{"formula": "single water molecule introduced into a-InGaZnO₄ (remaining whole or reacting to form two -OH groups)", "case": "at a site beside a void where it rests at charge 0 as two hydroxyls, with O bonded to In at 2.15 Å, In at 2.25 Å, Ga at 2.27 Å, and O bonded to Zn at 2.05 Å, Zn at 2.12 Å, In at 2.38 Å", "xc": "HSE06 (relaxed in HSE06)", "remark": "a learned potential made the glass; not checked against measurements, and a related check on crystals missed; one site in one model", "energy of two hydroxyls relative to the intact molecule [eV]": -0.17}